Computed values

Mo6AgC (space group P4/nmm) | r2SCAN | volume 14.7 Å³/atom
HfNbSi2 (space group Pbam) | r2SCAN | volume 16.9 Å³/atom